Task: estimate the LDA result for ZrNbGe$_{2}$Sb$_{2}$ [P4mm, #99] (-1% isotropic strain within the (001) plane).
Answer: average volume per atom 19.1 Å^3/atom

Task: estimate the r²SCAN+rVV10+SOC result for Si9C [R3m].
Answer: formation energy 0.19 eV/atom